Simulation summary

HSE06//r²SCAN+rVV10 gives the reaction OH(surface) + 1/2 Cl2(g) → Cl(surface) + 1/2 O2(g) + 1/2 H2(g) on Si0.5Ge0.5(100), with OH on each dimer's Si and H on its Ge, on alternate sides of the row, after replacing 1.6 OH per nm² by Cl (1.23 nm² supercell) (remark: r2SCAN+rVV10 missed its lab check on metals; one random arrangement of the alloy) a mean reaction energy (from zero up to this coverage) of 1.40 eV.
r²SCAN+rVV10 gives the reaction NH2(surface) + HCl(g) → Cl(surface) + NH3(g) on NH₂/NH-terminated β-Si₃N₄(0001) (6.0/6.0 per nm²) after swapping 2.0 NH₂ per nm² for Cl (1.50 nm² supercell) (remark: not checked against measurements) a mean reaction energy (from zero up to this coverage) of -0.48 eV and a mean reaction energy (from 0.7 per nm² up to this coverage) of -0.49 eV.
RPBE//r²SCAN+rVV10 gives the reaction OH(surface) + HF(g) → F(surface) + H2O(g) on amorphous HfO2 with 6.7 OH per nm², after replacing 0.8 OH per nm² by F (1.20 nm² cell) (remark: not checked against measurements; one patch of a glass that a learned potential made) a mean reaction energy (from zero up to this coverage) of -0.79 eV.
RPBE//r²SCAN+rVV10 gives the reaction H(g) → H(surface) on Si(111) bearing one H per top Si atom, following adsorption of 6.9 H per nm² (1.15 nm² supercell) (remark: r2SCAN+rVV10 missed its lab check on metals; a rebuilt layer, which a real surface needn't reach) a mean reaction energy (from zero up to this coverage) of -2.07 eV.
RPBE//r²SCAN+rVV10 predicts that the reaction 1/2 Cl2(g) → Cl(surface) on clean RuAl(110) surface after uptake of 16.0 Cl atoms/nm² (1.00 nm² supercell) (remark: r2SCAN+rVV10 missed its lab check; a rebuilt layer, which a real surface needn't reach; r2SCAN+rVV10's magnetism here may be an artefact) has a mean reaction energy (from zero up to this coverage) of -1.31 eV and a mean reaction energy (from 12.0 per nm² up to this coverage) of -0.84 eV.
r²SCAN+rVV10 gives the reaction HI(g) → I(surface) + 1/2 H2(g) on Al(111) + 10.9 I/nm² (adsorbed on the bare surface) (0.83 nm² supercell) (remark: this method missed its lab check; a rebuilt layer, which a real surface needn't reach) a mean reaction energy (from zero up to this coverage) of -1.18 eV.
RPBE//r²SCAN+rVV10 gives the reaction S(g) → S(surface) on Cu(110) + 16.7 S/nm² (adsorbed on the bare surface) (0.72 nm² supercell) (remark: r2SCAN+rVV10 missed its lab check; a rebuilt layer, which a real surface needn't reach) a mean reaction energy (from zero up to this coverage) of -3.44 eV.
RPBE//r²SCAN+rVV10 gives the reaction O(surface) + F2(g) → 2 F(surface) + 1/2 O2(g) on fluorine-terminated rutile SnO₂(110) (terminal F: 4.7 nm⁻², bridging F: 4.7 nm⁻²) after O → 2 F substitution at 1.6 sites/nm² (1.29 nm² supercell) (remark: not checked against measurements; a rebuilt layer, which a real surface needn't reach; sensitive to the slab's thickness) a mean reaction energy (from zero up to this coverage) of -2.92 eV.
r²SCAN+rVV10 predicts that the reaction H(g) → H(surface) on W(110) + 10.6 H/nm² (adsorbed on the bare surface) (0.85 nm² supercell) (remark: this method missed its lab check) has a mean reaction energy (from zero up to this coverage) of -3.18 eV.
rev-vdW-DF2//r²SCAN+rVV10 gives the reaction 1/2 Cl2(g) → Cl(surface) on initially bare GaAs(110), after adsorbing 4.4 Cl per nm² (1.35 nm² cell) (remark: r2SCAN+rVV10 missed its lab check on metals; a rebuilt layer, which a real surface needn't reach) a mean reaction energy (from zero up to this coverage) of -1.75 eV and a mean reaction energy (from 3.0 per nm² up to this coverage) of -1.80 eV.
RPBE//r²SCAN+rVV10 gives the reaction S(g) → S(surface) on Mo(100) + 10.1 S/nm² (adsorbed on the bare surface) (0.79 nm² supercell) (remark: r2SCAN+rVV10 missed its lab check; r2SCAN+rVV10's magnetism here may be an artefact) a mean reaction energy (from zero up to this coverage) of -5.31 eV.
rev-vdW-DF2//r²SCAN+rVV10 predicts that the reaction OH(surface) + HCl(g) → Cl(surface) + H2O(g) on hydroxylated α-phase Al₂O₃(0001) with 15.3 bridging OH per nm², after replacing 15.3 OH per nm² with Cl (1.37 nm² supercell) (remark: not checked against measurements; a rebuilt layer, which a real surface needn't reach) has a mean reaction energy (from zero up to this coverage) of 0.52 eV and a mean reaction energy (from 10.2 per nm² up to this coverage) of 0.86 eV.
rev-vdW-DF2//r²SCAN+rVV10 predicts that the reaction 1/2 S2(g) → S(surface) on Ru(0001) + 11.9 S/nm² (adsorbed on the bare surface) (0.76 nm² supercell) (remark: r2SCAN+rVV10 missed its lab check; a rebuilt layer, which a real surface needn't reach) has a mean reaction energy (from zero up to this coverage) of -2.32 eV and a mean reaction energy (from 7.9 per nm² up to this coverage) of -0.94 eV.
r²SCAN+rVV10 gives the reaction 1/2 Br2(g) → Br(surface) on Ir(111) + 7.9 Br/nm² (adsorbed on the bare surface) (0.76 nm² supercell) (remark: this method missed its lab check) a mean reaction energy (from zero up to this coverage) of -1.72 eV and a mean reaction energy (from 5.2 per nm² up to this coverage) of -1.19 eV.
r²SCAN+rVV10 predicts that the reaction O(surface) + Cl2(g) → 2 Cl(surface) + 1/2 O2(g) on initially bare monoclinic ZrO2(-111), after replacing 3.0 O per nm² by 2 Cl each (1.33 nm² cell) (remark: not checked against measurements) has a mean reaction energy (from zero up to this coverage) of -1.30 eV.
HSE06//r²SCAN+rVV10 predicts that the reaction S(surface) + 1/2 Cl2(g) → Cl(surface) + 1/2 S2(g) on monolayer MoS2, after replacing 1.4 S per nm² by Cl (1.40 nm² cell) (remark: not checked against measurements) has a mean reaction energy (from zero up to this coverage) of 1.69 eV.
rev-vdW-DF2//r²SCAN+rVV10 gives the reaction O(surface) + F2(g) → 2 F(surface) + 1/2 O2(g) on F-substituted anatase TiO₂(101), with 7.8 O/nm² of the initially bare surface replaced by 2 F per O (1.16 nm² supercell) (remark: not checked against measurements; a rebuilt layer, which a real surface needn't reach) a mean reaction energy (from zero up to this coverage) of -4.11 eV.
HSE06//r²SCAN+rVV10 predicts that the reaction OH(surface) + HCl(g) → Cl(surface) + H2O(g) on hydroxylated β-Ga2O3(010), with 5.8 terminal OH and 5.8 bridging OH per nm², after replacing 2.9 OH per nm² by Cl (1.37 nm² cell) (remark: not checked against measurements) has a mean reaction energy (from zero up to this coverage) of -0.58 eV and a mean reaction energy (from 0.7 per nm² up to this coverage) of -0.57 eV.
rev-vdW-DF2//r²SCAN+rVV10 gives the reaction S(g) → S(surface) on initially bare Ni(100), after adsorbing 8.3 S per nm² (0.96 nm² cell) (remark: r2SCAN+rVV10 missed its lab check; its electronic state is in doubt) a mean reaction energy (from zero up to this coverage) of -5.60 eV.
RPA@PBEsol//r²SCAN+rVV10 gives the reaction HCl(g) → HCl(surface, split or whole) on α-quartz SiO2(0001) with 9.7 geminal silanols per nm², after adsorbing 5.6 HCl per nm² (1.44 nm² cell) (remark: not checked against measurements) a mean reaction energy (from zero up to this coverage) of -0.13 eV.